Relaxed structures from a DFT study of NiCp(NO) adsorbed on Al-terminated Ni2Al3(10-11)

They can include metastable forms and reference structures, such as a clean host or a free molecule. Learned potentials proposed many of the starting structures, and made any amorphous part.

A slab (Al60C5H5NNi31O), relaxed in rev-vdW-DF2 with the first 50 atoms held:
103
Lattice="11.7163 0 0 -5.5533 10.3166 0 0 0 25" pbc="T T F"
Al 5.361 1.13 6
Al 1.908 3.193 6
Al -1.546 5.256 6
Al 6.716 7.32 6
Al 3.262 9.383 6
Al 2.685 0.572 6.107
Al 8.154 1.882 6.054
Al -0.769 2.635 6.107
Al 4.7 3.946 6.054
Al 7.493 4.698 6.107
Al 1.246 6.009 6.054
Al 4.039 6.762 6.107
Al -2.208 8.072 6.054
Al 0.585 8.825 6.107
Al 6.055 10.136 6.054
Ni 9.837 0.777 7.418
Ni 6.383 2.841 7.418
Ni 2.929 4.904 7.418
Ni -0.524 6.967 7.418
Ni -3.978 9.031 7.418
Ni 7.162 0.221 7.528
Ni 3.708 2.284 7.528
Ni 0.254 4.348 7.528
Ni -3.2 6.411 7.528
Ni 5.063 8.474 7.528
Al 2.598 0.427 8.839
Al -0.856 2.49 8.839
Al 7.407 4.553 8.839
Al 3.953 6.617 8.839
Al 0.499 8.68 8.839
Al 5.391 1.179 8.892
Al 8.184 1.932 8.946
Al 1.937 3.243 8.892
Al 4.73 3.995 8.946
Al -1.517 5.306 8.892
Al 1.276 6.059 8.946
Al 6.746 7.369 8.892
Al -2.178 8.122 8.946
Al 3.292 9.433 8.892
Al 6.085 10.185 8.946
Ni 7.074 0.074 10.257
Ni 3.62 2.138 10.257
Ni 0.166 4.201 10.257
Ni -3.287 6.264 10.257
Ni 4.975 8.328 10.257
Ni 0.945 1.582 10.366
Ni 9.207 3.645 10.366
Ni 5.753 5.708 10.366
Ni 2.299 7.771 10.366
Ni -1.155 9.835 10.366
Al 4.653 3.874 11.64
Al 1.188 5.905 11.624
Al -2.263 7.992 11.62
Al 2.61 0.439 11.679
Al 8.111 1.788 11.656
Al -0.849 2.502 11.721
Al 7.412 4.574 11.713
Al 3.986 6.664 11.748
Al 0.501 8.7 11.687
Al 6.002 10.029 11.694
Al 5.416 1.229 11.765
Al 1.965 3.272 11.756
Al -1.502 5.343 11.76
Al 6.773 7.403 11.814
Al 3.312 9.471 11.786
Ni 2.162 7.577 13.09
Ni 0.861 1.43 13.178
Ni 9.093 3.475 13.183
Ni 2.96 4.957 13.219
Ni -0.5 7.037 13.23
Ni -3.909 9.144 13.22
Ni -1.238 9.651 13.17
Ni 9.912 0.81 13.316
Ni 6.454 2.921 13.273
Ni 5.623 5.553 13.264
Al 2.792 0.687 14.408
Al 4.515 3.606 14.39
Al 1.102 5.809 14.414
Al -2.382 7.813 14.375
Al 0.627 8.813 14.44
Al 5.449 1.054 14.467
Al 8.062 1.653 14.461
Al -0.764 2.68 14.488
Al 1.85 3.214 14.469
Al 7.522 4.792 14.47
Al -1.56 5.244 14.463
Al 3.234 9.324 14.51
Al 3.925 6.613 14.609
Al 6.681 7.38 14.582
Al 6.074 10.08 14.62
N 4.178 8.233 15.699
O 3.548 7.017 16.307
Ni 5.829 8.64 16.439
H -3.168 8.454 17.231
H 1.201 0.568 17.424
C -4.172 8.646 17.608
C -4.803 9.932 17.699
C 6.656 7.676 18.17
H 6.844 6.609 18.254
C 5.642 9.748 18.325
H 10.462 0.209 18.521
C 5.486 8.363 18.599
H 4.59 7.892 18.993

A slab (Al60C5H5NNi31O), relaxed in rev-vdW-DF2 with the first 50 atoms held:
103
Lattice="11.7163 0 0 -5.5533 10.3166 0 0 0 25" pbc="T T F"
Al 5.361 1.13 6
Al 1.908 3.193 6
Al -1.546 5.256 6
Al 6.716 7.32 6
Al 3.262 9.383 6
Al 2.685 0.572 6.107
Al 8.154 1.882 6.054
Al -0.769 2.635 6.107
Al 4.7 3.946 6.054
Al 7.493 4.698 6.107
Al 1.246 6.009 6.054
Al 4.039 6.762 6.107
Al -2.208 8.072 6.054
Al 0.585 8.825 6.107
Al 6.055 10.136 6.054
Ni 9.837 0.777 7.418
Ni 6.383 2.841 7.418
Ni 2.929 4.904 7.418
Ni -0.524 6.967 7.418
Ni -3.978 9.031 7.418
Ni 7.162 0.221 7.528
Ni 3.708 2.284 7.528
Ni 0.254 4.348 7.528
Ni -3.2 6.411 7.528
Ni 5.063 8.474 7.528
Al 2.598 0.427 8.839
Al -0.856 2.49 8.839
Al 7.407 4.553 8.839
Al 3.953 6.617 8.839
Al 0.499 8.68 8.839
Al 5.391 1.179 8.892
Al 8.184 1.932 8.946
Al 1.937 3.243 8.892
Al 4.73 3.995 8.946
Al -1.517 5.306 8.892
Al 1.276 6.059 8.946
Al 6.746 7.369 8.892
Al -2.178 8.122 8.946
Al 3.292 9.433 8.892
Al 6.085 10.185 8.946
Ni 7.074 0.074 10.257
Ni 3.62 2.138 10.257
Ni 0.166 4.201 10.257
Ni -3.287 6.264 10.257
Ni 4.975 8.328 10.257
Ni 0.945 1.582 10.366
Ni 9.207 3.645 10.366
Ni 5.753 5.708 10.366
Ni 2.299 7.771 10.366
Ni -1.155 9.835 10.366
Al 4.652 3.875 11.641
Al 1.188 5.905 11.624
Al -2.263 7.991 11.622
Al 2.608 0.437 11.676
Al 8.111 1.788 11.655
Al -0.849 2.501 11.72
Al 7.412 4.574 11.714
Al 3.986 6.664 11.749
Al 0.501 8.7 11.686
Al 6.002 10.029 11.695
Al 5.415 1.229 11.764
Al 1.965 3.271 11.757
Al -1.502 5.342 11.76
Al 6.774 7.404 11.812
Al 3.312 9.471 11.785
Ni 2.161 7.577 13.089
Ni 0.86 1.429 13.181
Ni 9.093 3.475 13.181
Ni 2.96 4.958 13.221
Ni -0.501 7.037 13.23
Ni -3.909 9.144 13.221
Ni -1.237 9.653 13.167
Ni 9.912 0.811 13.315
Ni 6.454 2.921 13.272
Ni 5.623 5.554 13.267
Al 2.795 0.692 14.402
Al 4.515 3.606 14.39
Al 1.1 5.809 14.414
Al -2.376 7.823 14.382
Al 0.625 8.812 14.439
Al 5.452 1.054 14.467
Al 8.063 1.657 14.461
Al -0.765 2.682 14.488
Al 1.849 3.215 14.47
Al 7.52 4.788 14.472
Al -1.565 5.247 14.463
Al 3.23 9.329 14.508
Al 3.924 6.618 14.61
Al 6.686 7.378 14.579
Al 6.072 10.076 14.623
N 4.169 8.24 15.7
O 3.535 7.024 16.306
Ni 5.825 8.628 16.44
H -3.623 10.183 17.23
H -3.491 7.481 17.466
C -4.416 9.534 17.601
C -4.34 8.106 17.736
H 11.25 0.673 18.212
C 6.049 9.963 18.154
C 6.166 7.663 18.345
H 5.894 6.633 18.558
C 5.355 8.808 18.597
H 4.342 8.786 18.989

A slab (Al60C5H5NNi31O), relaxed in rev-vdW-DF2 with the first 50 atoms held:
103
Lattice="11.7163 0 0 -5.5533 10.3166 0 0 0 25" pbc="T T F"
Al 5.361 1.13 6
Al 1.908 3.193 6
Al -1.546 5.256 6
Al 6.716 7.32 6
Al 3.262 9.383 6
Al 2.685 0.572 6.107
Al 8.154 1.882 6.054
Al -0.769 2.635 6.107
Al 4.7 3.946 6.054
Al 7.493 4.698 6.107
Al 1.246 6.009 6.054
Al 4.039 6.762 6.107
Al -2.208 8.072 6.054
Al 0.585 8.825 6.107
Al 6.055 10.136 6.054
Ni 9.837 0.777 7.418
Ni 6.383 2.841 7.418
Ni 2.929 4.904 7.418
Ni -0.524 6.967 7.418
Ni -3.978 9.031 7.418
Ni 7.162 0.221 7.528
Ni 3.708 2.284 7.528
Ni 0.254 4.348 7.528
Ni -3.2 6.411 7.528
Ni 5.063 8.474 7.528
Al 2.598 0.427 8.839
Al -0.856 2.49 8.839
Al 7.407 4.553 8.839
Al 3.953 6.617 8.839
Al 0.499 8.68 8.839
Al 5.391 1.179 8.892
Al 8.184 1.932 8.946
Al 1.937 3.243 8.892
Al 4.73 3.995 8.946
Al -1.517 5.306 8.892
Al 1.276 6.059 8.946
Al 6.746 7.369 8.892
Al -2.178 8.122 8.946
Al 3.292 9.433 8.892
Al 6.085 10.185 8.946
Ni 7.074 0.074 10.257
Ni 3.62 2.138 10.257
Ni 0.166 4.201 10.257
Ni -3.287 6.264 10.257
Ni 4.975 8.328 10.257
Ni 0.945 1.582 10.366
Ni 9.207 3.645 10.366
Ni 5.753 5.708 10.366
Ni 2.299 7.771 10.366
Ni -1.155 9.835 10.366
Al 1.199 5.938 11.64
Al -2.266 7.968 11.624
Al 5.999 10.056 11.62
Al 2.6 0.447 11.686
Al 8.101 1.776 11.695
Al -0.844 2.502 11.679
Al 4.657 3.851 11.656
Al 7.413 4.565 11.721
Al 3.958 6.637 11.713
Al 0.532 8.727 11.748
Al 5.412 1.217 11.786
Al 1.962 3.292 11.764
Al -1.489 5.335 11.756
Al 6.76 7.406 11.76
Al 3.32 9.467 11.812
Ni -1.292 9.64 13.09
Ni 9.906 0.89 13.221
Ni 0.862 1.398 13.17
Ni 9.123 3.492 13.179
Ni 5.639 5.538 13.183
Ni -0.494 7.02 13.219
Ni -3.954 9.1 13.23
Ni 6.459 2.873 13.317
Ni 3 4.984 13.273
Ni 2.169 7.616 13.263
Al 2.727 0.56 14.44
Al -0.663 2.749 14.41
Al 1.062 5.67 14.39
Al -2.352 7.871 14.414
Al 5.881 9.876 14.374
Al 5.334 1.071 14.51
Al 1.995 3.118 14.467
Al 4.608 3.716 14.46
Al 7.498 4.744 14.489
Al -1.603 5.276 14.469
Al 4.068 6.855 14.47
Al 6.702 7.307 14.463
Al 8.174 1.826 14.625
Al 0.471 8.677 14.608
Al 3.227 9.442 14.578
N 0.722 10.297 15.7
O 0.091 9.08 16.306
Ni 7.929 0.379 16.441
H 10.645 0.128 17.23
H 9.51 2.581 17.444
C 9.645 0.337 17.608
C 9.041 1.636 17.712
H 3.348 8.626 18.236
C 3.184 9.698 18.163
C 7.766 1.472 18.338
H 7.05 2.264 18.544
C 7.582 0.088 18.6
H 1.123 9.949 18.99

A slab (Al60C5H5NNi31O), relaxed in rev-vdW-DF2 with the first 50 atoms held:
103
Lattice="11.7163 0 0 -5.5533 10.3166 0 0 0 25" pbc="T T F"
Al 5.361 1.13 6
Al 1.908 3.193 6
Al -1.546 5.256 6
Al 6.716 7.32 6
Al 3.262 9.383 6
Al 2.685 0.572 6.107
Al 8.154 1.882 6.054
Al -0.769 2.635 6.107
Al 4.7 3.946 6.054
Al 7.493 4.698 6.107
Al 1.246 6.009 6.054
Al 4.039 6.762 6.107
Al -2.208 8.072 6.054
Al 0.585 8.825 6.107
Al 6.055 10.136 6.054
Ni 9.837 0.777 7.418
Ni 6.383 2.841 7.418
Ni 2.929 4.904 7.418
Ni -0.524 6.967 7.418
Ni -3.978 9.031 7.418
Ni 7.162 0.221 7.528
Ni 3.708 2.284 7.528
Ni 0.254 4.348 7.528
Ni -3.2 6.411 7.528
Ni 5.063 8.474 7.528
Al 2.598 0.427 8.839
Al -0.856 2.49 8.839
Al 7.407 4.553 8.839
Al 3.953 6.617 8.839
Al 0.499 8.68 8.839
Al 5.391 1.179 8.892
Al 8.184 1.932 8.946
Al 1.937 3.243 8.892
Al 4.73 3.995 8.946
Al -1.517 5.306 8.892
Al 1.276 6.059 8.946
Al 6.746 7.369 8.892
Al -2.178 8.122 8.946
Al 3.292 9.433 8.892
Al 6.085 10.185 8.946
Ni 7.074 0.074 10.257
Ni 3.62 2.138 10.257
Ni 0.166 4.201 10.257
Ni -3.287 6.264 10.257
Ni 4.975 8.328 10.257
Ni 0.945 1.582 10.366
Ni 9.207 3.645 10.366
Ni 5.753 5.708 10.366
Ni 2.299 7.771 10.366
Ni -1.155 9.835 10.366
Al 8.098 1.809 11.64
Al 1.201 5.937 11.642
Al 2.624 0.463 11.72
Al -0.854 2.504 11.688
Al 1.945 3.294 11.729
Al 4.626 3.839 11.697
Al 7.422 4.548 11.686
Al 6.803 7.423 11.715
Al -2.243 7.996 11.65
Al 0.513 8.687 11.715
Al 5.981 10.041 11.691
Al 5.423 1.22 11.786
Al -1.49 5.347 11.777
Al 3.989 6.696 11.789
Al 3.29 9.482 11.803
Ni 5.687 5.544 13.043
Ni 9.887 0.884 13.225
Ni 0.837 1.402 13.184
Ni 9.089 3.468 13.205
Ni 2.969 4.968 13.169
Ni -3.919 9.146 13.24
Ni -1.234 9.669 13.198
Ni 6.399 2.968 13.318
Ni -0.489 7.068 13.286
Ni 2.195 7.547 13.28
Al 6.602 7.383 14.339
Al 7.962 1.544 14.386
Al -0.708 2.739 14.423
Al 2.003 3.136 14.401
Al 7.504 4.829 14.425
Al 1.072 5.675 14.397
Al -2.404 7.846 14.436
Al 0.704 8.971 14.445
Al 2.699 0.569 14.514
Al 5.283 1.201 14.492
Al -1.595 5.274 14.483
Al 3.433 9.249 14.511
Al 5.978 10.003 14.62
Al 4.644 3.962 14.717
Al 4.065 6.564 14.786
N 5.042 8.197 15.057
O 4.39 5.241 15.905
Ni 4.757 9.414 16.513
H 8.377 0.718 17.77
H -0.737 1.496 17.822
C 9.233 0.077 17.968
C 10.61 0.486 17.986
C 3.631 9.005 18.315
H 2.733 8.397 18.396
C 5.846 9.661 18.352
H -4.789 9.644 18.468
C 4.964 8.563 18.55
H 5.258 7.543 18.784

A slab (Al60C5H5NNi31O), relaxed in rev-vdW-DF2 with the first 50 atoms held:
103
Lattice="11.7163 0 0 -5.5533 10.3166 0 0 0 25" pbc="T T F"
Al 5.361 1.13 6
Al 1.908 3.193 6
Al -1.546 5.256 6
Al 6.716 7.32 6
Al 3.262 9.383 6
Al 2.685 0.572 6.107
Al 8.154 1.882 6.054
Al -0.769 2.635 6.107
Al 4.7 3.946 6.054
Al 7.493 4.698 6.107
Al 1.246 6.009 6.054
Al 4.039 6.762 6.107
Al -2.208 8.072 6.054
Al 0.585 8.825 6.107
Al 6.055 10.136 6.054
Ni 9.837 0.777 7.418
Ni 6.383 2.841 7.418
Ni 2.929 4.904 7.418
Ni -0.524 6.967 7.418
Ni -3.978 9.031 7.418
Ni 7.162 0.221 7.528
Ni 3.708 2.284 7.528
Ni 0.254 4.348 7.528
Ni -3.2 6.411 7.528
Ni 5.063 8.474 7.528
Al 2.598 0.427 8.839
Al -0.856 2.49 8.839
Al 7.407 4.553 8.839
Al 3.953 6.617 8.839
Al 0.499 8.68 8.839
Al 5.391 1.179 8.892
Al 8.184 1.932 8.946
Al 1.937 3.243 8.892
Al 4.73 3.995 8.946
Al -1.517 5.306 8.892
Al 1.276 6.059 8.946
Al 6.746 7.369 8.892
Al -2.178 8.122 8.946
Al 3.292 9.433 8.892
Al 6.085 10.185 8.946
Ni 7.074 0.074 10.257
Ni 3.62 2.138 10.257
Ni 0.166 4.201 10.257
Ni -3.287 6.264 10.257
Ni 4.975 8.328 10.257
Ni 0.945 1.582 10.366
Ni 9.207 3.645 10.366
Ni 5.753 5.708 10.366
Ni 2.299 7.771 10.366
Ni -1.155 9.835 10.366
Al 4.667 3.849 11.636
Al -2.257 7.991 11.635
Al 2.59 0.444 11.692
Al 8.096 1.796 11.679
Al 7.426 4.553 11.699
Al 1.168 5.874 11.691
Al 3.971 6.593 11.662
Al 0.494 8.686 11.672
Al 5.984 10.056 11.667
Al 5.416 1.212 11.811
Al -0.842 2.528 11.757
Al 1.983 3.274 11.773
Al -1.513 5.355 11.766
Al 6.771 7.416 11.769
Al 3.305 9.479 11.777
Ni 2.235 7.588 12.981
Ni 0.836 1.435 13.182
Ni 9.111 3.441 13.247
Ni 5.683 5.514 13.16
Ni -1.302 9.683 13.18
Ni 9.847 0.819 13.316
Ni 6.432 2.944 13.278
Ni 2.919 5.028 13.315
Ni -0.421 7.03 13.269
Ni -3.91 9.123 13.279
Al 2.713 0.75 14.441
Al 4.482 3.678 14.379
Al 7.616 4.828 14.435
Al -1.283 5.137 14.438
Al 4.12 6.78 14.378
Al -2.359 7.708 14.376
Al 0.537 8.923 14.364
Al 7.974 1.62 14.534
Al 1.672 3.38 14.457
Al 6.695 7.33 14.47
Al 3.354 9.248 14.52
Al 5.96 9.937 14.476
Al 5.325 1.155 14.578
Al -0.819 2.535 14.595
Al 1.34 6.272 14.824
N 1.894 8.827 15.637
O 1.672 7.466 16.229
Ni 6.863 0.237 16.313
H 7.693 2.868 17.247
H 5.057 2.229 17.349
C 7.286 1.902 17.546
C 5.88 1.565 17.601
C 8.021 0.805 18.079
C 5.767 0.261 18.164
H 9.102 0.74 18.165
H -0.71 10.034 18.344
C 1.533 10.104 18.428
H 1.785 9.107 18.78
